Simulation summary

a mean-field microkinetic model on r2SCAN+rVV10//rev-vdW-DF2 (worse than guessing on published processes) gives thermal ALD of Mo3Si on Si-terminated Mo3Si(110) from MoOCl4, then Si2H6 (doses: 10 Pa for 2 s then 100 Pa for 10 s, with 5 s purges) (remark: this model missed its lab check; some by-products' volatility is assumed; saturation is unsure, as dense layers rebuild the surface; no growth of Mo3Si, with solid SiO2 favoured; that may be false, as this functional puts deposition too far uphill; the amount may depend on the film's assumed reach) a net growth per cycle (GPC) of Mo at 200 °C of 0.00 atoms/nm², a net growth per cycle (GPC) of Si at 200 °C of 0.00 atoms/nm², a net growth per cycle (GPC) of Mo at 300 °C of 0.00 atoms/nm² and a net growth per cycle (GPC) of Si at 300 °C of 0.0052 atoms/nm². a mean-field microkinetic model on RPBE//rev-vdW-DF2 (worse than guessing on published processes) predicts that thermal ALD of Mo on Mo(110) from Mo(PhMe)2, then H2O (doses: 10 Pa for 2 s then 100 Pa for 10 s, with 5 s purges) (remark: this model missed its lab check; the model has no sink for the precursor's carbon, so any that stays limits growth; saturation is unsure, as dense layers rebuild the surface; no growth of Mo, with solid Mo2C favoured; that may be false, as this functional puts deposition too far uphill; not yet steady) has a net growth per cycle (GPC) of Mo at 200 °C of 0.00 atoms/nm². a mean-field microkinetic model on r2SCAN+rVV10//rev-vdW-DF2 (worse than guessing on published processes) gives thermal ALD, film: MoSi$_2$, starting surface: tetragonal MoSi$_2$(112), Si-terminated, pulse sequence: MoF$_6$, Si$_3$H$_8$ (doses: 10 Pa for 2 s then 100 Pa for 10 s, with 5 s purges) (remark: this model missed its lab check; some by-products' volatility is assumed; saturation is unsure, as dense layers rebuild the surface; self-limited growth, off the film's composition) a net growth per cycle (GPC) of Mo at 200 °C of 0.89 atoms/nm² and a net growth per cycle (GPC) of Si at 200 °C of 0.053 atoms/nm².